At the r²SCAN level, Pd4BiAs [C2/c] shows a L* of 78, a CIELAB a* of 1, a color parameter b* of 3 and a colour coordinate C* (CIELAB) of 3.

At the r2SCAN+rVV10 level, KSr3Br7 [Cmcm] shows a heat of formation of -2.3 eV atom⁻¹.